SrCaTi2O6 [I-42m] (+0.8% biaxial strain in the (001) plane) was studied in GGA-PBEsol (remark: doubtful), where its orientationally averaged effective hole mass (harmonic average) equals 1.857 m0.
CsKGe₂Br₆ [Pm, monoclinic] was studied in r²SCAN+D3(BJ) (remark: doubtful), where its orientationally averaged effective hole mass (harmonic average) equals 2.608 m0.
Sr₃ZrSn₂O₉ [Cmmm, orthorhombic] was studied in r²SCAN (remark: doubtful), where its orientationally averaged effective hole mass (harmonic average) equals 1.164 m0.
Li₂TaSbO₆ [R3̄, rhombohedral] was studied in LDA, where its orientationally averaged effective hole mass (harmonic average) equals 2.071 m0.
A 2D form of BiAsTa₂O₄S₄ (with the lattice vectors of BiPTa₂O₄S₄) was studied in GGA-PBEsol, where its orientationally averaged effective hole mass (harmonic average) equals 0.331 m0.
Within GGA-PBEsol, Sc₂In₂GaN₅ [Cm, monoclinic] ([100], [010] shear strain component = +1.5%) is found to have an orientationally averaged effective hole mass (harmonic average) of 0.475 m0, an elastic strain energy of 0.550 meV per atom and a shear stress of 1.029 GPa.
Within GGA-PBE, LaTaO₄ [Cmc2₁, orthorhombic] ((001)-plane biaxial strain: +3%, cell clamped out of plane) (remark: doubtful) is found to have an orientationally averaged effective hole mass (harmonic average) of 3.528 m0.
Within GFN1-xTB (tight binding), ordered W₀.₂₅Mo₀.₇₅S₂ [Imm2, orthorhombic] (remark: doubtful: it relaxed to a cell whose proportions differ from the given one's by over 8%) is found to have an orientationally averaged effective hole mass (harmonic average) of 0.942 m0, a Hill-averaged shear modulus G_H of 27.92 GPa, a polycrystalline Young's modulus (Hill) of 71.80 GPa and a Poisson's ratio ν_H in the Hill approximation of 0.286.